Calculated properties

Ba4Sr3Ca2(010) slab (space group C2/m), 13.3 Å film / PBEsol / vacuum work function: 2.57 eV
WSTe(001) slab (space group F-43m), 10.2 Å film / r2SCAN / vacuum work function: 4.76 eV
Nb3WMo2(100) slab (space group Cmmm), 6.8 Å film / HSE06 (remark: doubtful: the cells may differ in a second way, such as a distortion that only some of them made, so their differences needn't come from the stated change) / vacuum work function: 4.70 eV
TaAu, (101) film, about 12 Å thick ({111} on the underlying cubic axes), with V for the outermost Ta / GAM (remark: doubtful) / vacuum work function: 4.27 eV
Nb2WS4Se2, Sb on the Se site (Sb(Se)) in a sheet, 1 in 8 / HSEsol (remark: doubtful) / vacuum work function: 6.07 eV
Sr2Ag2In (space group C2/c), (100) surface, 10.2 Å film / r2SCAN / vacuum work function: 2.49 eV
YbAu2Si2, (100) film, about 11 Å thick, with Ni for the outermost Au / r2SCAN / vacuum work function: 4.11 eV
Nb4RhPt3(110) slab (space group P4/mmm), 5.9 Å film / PBEsol / vacuum work function: 4.56 eV